With r²SCAN, we obtain for beta-Ga2Se3 [Cc] (remark: signs depend on the cell's orientation) a piezoelectric strain coefficient d31 of 0.2 pC/N, a piezoelectric strain coefficient d32 of 1.5 pC/N, a piezoelectric strain coefficient d33 of -1.4 pC/N and a piezoelectric strain coefficient d35 of 0.5 pC/N.
Calculations on AgCdInS3 [Cm] with r2SCAN+rVV10 and r2SCAN (remark: signs depend on the cell's orientation) yield a piezoelectric strain coefficient d11 of 10.1 pC/N, a piezoelectric strain coefficient d12 of -3.7 pC/N, a piezoelectric strain coefficient d13 of -6.7 pC/N, a piezoelectric strain coefficient d15 of -7.0 pC/N, a piezoelectric strain coefficient d24 of 10.4 pC/N and a piezoelectric strain coefficient d26 of -10.2 pC/N.
Calculations on Ag2MgSiSe3S [Cm] with r²SCAN (remark: signs depend on the cell's orientation) yield a piezoelectric strain coefficient d11 of -1.0 pC/N, a piezoelectric strain coefficient d12 of -0.1 pC/N, a piezoelectric strain coefficient d13 of 1.1 pC/N, a piezoelectric strain coefficient d15 of -9.5 pC/N, a piezoelectric strain coefficient d24 of 12.3 pC/N and a piezoelectric strain coefficient d26 of 1.8 pC/N.
Calculations on AgAlGeS4 [I-4] with r²SCAN (remark: signs depend on the cell's orientation) yield a piezoelectric strain coefficient d14 of -5.9 pC/N, a piezoelectric strain coefficient d15 of -4.3 pC/N, a piezoelectric strain coefficient d31 of 0.2 pC/N and a piezoelectric strain coefficient d36 of -8.8 pC/N.
With r2SCAN+rVV10 and r2SCAN, we obtain for AsBaMgPSr [Cmc21] (remark: signs depend on the cell's orientation) a piezoelectric strain coefficient d15 of 0.7 pC/N, a piezoelectric strain coefficient d24 of 13.2 pC/N, a piezoelectric strain coefficient d31 of -1.0 pC/N, a piezoelectric strain coefficient d32 of 11.4 pC/N and a piezoelectric strain coefficient d33 of -13.4 pC/N.
Calculations on Mg3Se2Te [Cc] with r2SCAN+rVV10 and r2SCAN (remark: signs depend on the cell's orientation) yield a piezoelectric strain coefficient d31 of 2.6 pC/N, a piezoelectric strain coefficient d32 of 2.6 pC/N, a piezoelectric strain coefficient d33 of -5.2 pC/N and a piezoelectric strain coefficient d35 of -0.2 pC/N.
Calculations on alpha-HgS with r2SCAN+rVV10 and r2SCAN (remark: signs depend on the cell's orientation) yield a piezoelectric strain coefficient d11 of 17.7 pC/N and a piezoelectric strain coefficient d14 of -27.6 pC/N.
With r2SCAN+rVV10 and r2SCAN, we obtain for Cd3S2Se [Fdd2] (remark: signs depend on the cell's orientation) a piezoelectric strain coefficient d15 of -12.7 pC/N, a piezoelectric strain coefficient d24 of 12.7 pC/N, a piezoelectric strain coefficient d31 of -6.3 pC/N, a piezoelectric strain coefficient d32 of 6.3 pC/N and a piezoelectric strain coefficient d33 of 0.0 pC/N.
With r²SCAN, we obtain for ZnAlON [Pca21] (remark: signs depend on the cell's orientation) a piezoelectric strain coefficient d15 of 10.8 pC/N, a piezoelectric strain coefficient d24 of 4.3 pC/N, a piezoelectric strain coefficient d31 of 3.3 pC/N, a piezoelectric strain coefficient d32 of 0.0 pC/N and a piezoelectric strain coefficient d33 of -5.0 pC/N.
Calculations on Al2Mg3Se6 [R3] with r2SCAN+rVV10 and r2SCAN (remark: signs depend on the cell's orientation) yield a piezoelectric strain coefficient d11 of -1.8 pC/N, a piezoelectric strain coefficient d14 of 0.9 pC/N, a piezoelectric strain coefficient d15 of -10.4 pC/N, a piezoelectric strain coefficient d22 of 0.2 pC/N, a piezoelectric strain coefficient d31 of -3.5 pC/N and a piezoelectric strain coefficient d33 of 4.7 pC/N.
With r²SCAN, we obtain for CdO5Zn4 [I-4m2] (remark: signs depend on the cell's orientation) a piezoelectric strain coefficient d15 of -22.5 pC/N and a piezoelectric strain coefficient d31 of -6.9 pC/N.
Calculations on AlCa3Na3P4 [P63mc] with r²SCAN (remark: signs depend on the cell's orientation) yield a piezoelectric strain coefficient d15 of 3.7 pC/N, a piezoelectric strain coefficient d31 of 3.5 pC/N and a piezoelectric strain coefficient d33 of -6.4 pC/N.
With r²SCAN, we obtain for Ti2Ni2InSb [I-42d] (remark: signs depend on the cell's orientation) a piezoelectric strain coefficient d14 of 11.0 pC/N and a piezoelectric strain coefficient d36 of 10.5 pC/N.
Calculations on BiCa2NbO6 [Cmc21] with r²SCAN (remark: signs depend on the cell's orientation) yield a piezoelectric strain coefficient d15 of -3.7 pC/N, a piezoelectric strain coefficient d24 of -11.2 pC/N, a piezoelectric strain coefficient d31 of -0.5 pC/N, a piezoelectric strain coefficient d32 of 6.9 pC/N and a piezoelectric strain coefficient d33 of -1.4 pC/N.
With r2SCAN and HSE06, we obtain for B4InO7 [Pmn21] (remark: signs depend on the cell's orientation) a piezoelectric strain coefficient d15 of 5.7 pC/N, a piezoelectric strain coefficient d24 of 19.7 pC/N, a piezoelectric strain coefficient d31 of 2.0 pC/N, a piezoelectric strain coefficient d32 of 3.3 pC/N and a piezoelectric strain coefficient d33 of 0.7 pC/N.
With r²SCAN, we obtain for ZnBeS2 [I-42d] (remark: signs depend on the cell's orientation) a piezoelectric strain coefficient d14 of -0.1 pC/N and a piezoelectric strain coefficient d36 of -0.5 pC/N.
With r²SCAN, we obtain for SrSi7P10 [P1] (remark: signs depend on the cell's orientation) a piezoelectric strain coefficient d11 of 1.8 pC/N, a piezoelectric strain coefficient d12 of 3.4 pC/N, a piezoelectric strain coefficient d13 of -4.6 pC/N, a piezoelectric strain coefficient d14 of 2.1 pC/N, a piezoelectric strain coefficient d15 of 12.6 pC/N and a piezoelectric strain coefficient d16 of -1.4 pC/N.
Calculations on NiW3(PO4)6 [P1] with r2SCAN+U and HSE06 (remark: signs depend on the cell's orientation) yield a piezoelectric strain coefficient d11 of -0.3 pC/N, a piezoelectric strain coefficient d12 of 0.6 pC/N, a piezoelectric strain coefficient d13 of 0.2 pC/N, a piezoelectric strain coefficient d14 of -3.1 pC/N, a piezoelectric strain coefficient d15 of 1.2 pC/N and a piezoelectric strain coefficient d16 of 1.2 pC/N.
With r2SCAN+U and PBEsol+U, we obtain for BaMoO3 [C2221] (remark: signs depend on the cell's orientation) a piezoelectric strain coefficient d14 of 2.1 pC/N, a piezoelectric strain coefficient d25 of 7.9 pC/N and a piezoelectric strain coefficient d36 of 1.7 pC/N.
Calculations on O7Si2SrZr [C2] with r²SCAN (remark: signs depend on the cell's orientation) yield a piezoelectric strain coefficient d14 of 3.0 pC/N, a piezoelectric strain coefficient d16 of 9.0 pC/N, a piezoelectric strain coefficient d21 of 0.7 pC/N, a piezoelectric strain coefficient d22 of -0.6 pC/N, a piezoelectric strain coefficient d23 of -1.5 pC/N and a piezoelectric strain coefficient d25 of 0.9 pC/N.
With r²SCAN, we obtain for AlPO4 [P21] (remark: signs depend on the cell's orientation) a piezoelectric strain coefficient d14 of 0.5 pC/N, a piezoelectric strain coefficient d16 of 2.5 pC/N, a piezoelectric strain coefficient d21 of 2.0 pC/N, a piezoelectric strain coefficient d22 of -2.2 pC/N, a piezoelectric strain coefficient d23 of 1.4 pC/N and a piezoelectric strain coefficient d25 of -2.1 pC/N.
Calculations on F7MnSc [P21] with r2SCAN+U and HSE06 (remark: signs depend on the cell's orientation) yield a piezoelectric strain coefficient d14 of -0.4 pC/N, a piezoelectric strain coefficient d16 of 1.5 pC/N, a piezoelectric strain coefficient d21 of -0.2 pC/N, a piezoelectric strain coefficient d22 of 0.1 pC/N, a piezoelectric strain coefficient d23 of -0.5 pC/N and a piezoelectric strain coefficient d25 of 0.8 pC/N.
Calculations on Ga2SSeTe [Cc] with r2SCAN+rVV10 and r2SCAN (remark: signs depend on the cell's orientation) yield a piezoelectric strain coefficient d31 of 0.8 pC/N, a piezoelectric strain coefficient d32 of -4.9 pC/N, a piezoelectric strain coefficient d33 of 4.1 pC/N and a piezoelectric strain coefficient d35 of 0.8 pC/N.
Calculations on Ca3InNa3P4 [P63mc] with r²SCAN (remark: signs depend on the cell's orientation) yield a piezoelectric strain coefficient d15 of 7.3 pC/N, a piezoelectric strain coefficient d31 of 4.1 pC/N and a piezoelectric strain coefficient d33 of -6.3 pC/N.
With r2SCAN+rVV10 and r2SCAN, we obtain for AgIn2PSe2 [I-4m2] (remark: signs depend on the cell's orientation) a piezoelectric strain coefficient d15 of 11.2 pC/N and a piezoelectric strain coefficient d31 of 3.1 pC/N.
With r²SCAN, we obtain for Cu3S3Sb [P212121] (remark: signs depend on the cell's orientation) a piezoelectric strain coefficient d14 of 8.3 pC/N, a piezoelectric strain coefficient d25 of 6.1 pC/N and a piezoelectric strain coefficient d36 of 11.3 pC/N.
With r2SCAN+U and HSE06, we obtain for NbO8V3 [Cm] (remark: signs depend on the cell's orientation) a piezoelectric strain coefficient d31 of -1.7 pC/N, a piezoelectric strain coefficient d32 of -0.3 pC/N, a piezoelectric strain coefficient d33 of 2.1 pC/N and a piezoelectric strain coefficient d35 of -0.6 pC/N.
Calculations on Ba3P4 [Fdd2] with r2SCAN+rVV10 and r2SCAN (remark: signs depend on the cell's orientation) yield a piezoelectric strain coefficient d15 of -1.7 pC/N, a piezoelectric strain coefficient d24 of 0.0 pC/N, a piezoelectric strain coefficient d31 of 1.9 pC/N, a piezoelectric strain coefficient d32 of -0.6 pC/N and a piezoelectric strain coefficient d33 of 1.8 pC/N.
Calculations on HfS5SeZr [Pm] with r2SCAN+rVV10 and r2SCAN (remark: signs depend on the cell's orientation) yield a piezoelectric strain coefficient d31 of 0.1 pC/N, a piezoelectric strain coefficient d32 of -0.1 pC/N, a piezoelectric strain coefficient d33 of 1.5 pC/N and a piezoelectric strain coefficient d35 of -0.9 pC/N.
With r²SCAN, we obtain for orthorhombic B3BiO6 (remark: signs depend on the cell's orientation) a piezoelectric strain coefficient d15 of -3.5 pC/N, a piezoelectric strain coefficient d24 of -4.8 pC/N, a piezoelectric strain coefficient d31 of -4.0 pC/N, a piezoelectric strain coefficient d32 of -2.0 pC/N and a piezoelectric strain coefficient d33 of -1.9 pC/N.
With r²SCAN, we obtain for IO7VZn2 [Pc] (remark: signs depend on the cell's orientation) a piezoelectric strain coefficient d11 of 7.4 pC/N, a piezoelectric strain coefficient d12 of -2.9 pC/N, a piezoelectric strain coefficient d13 of -4.8 pC/N, a piezoelectric strain coefficient d15 of -19.5 pC/N, a piezoelectric strain coefficient d24 of -12.5 pC/N and a piezoelectric strain coefficient d26 of 4.3 pC/N.
Calculations on Ca3Cu2O6Sr [Cm] with r2SCAN and HSE06 (remark: signs depend on the cell's orientation) yield a piezoelectric strain coefficient d31 of 0.4 pC/N, a piezoelectric strain coefficient d32 of -0.1 pC/N, a piezoelectric strain coefficient d33 of -0.3 pC/N and a piezoelectric strain coefficient d35 of -1.7 pC/N.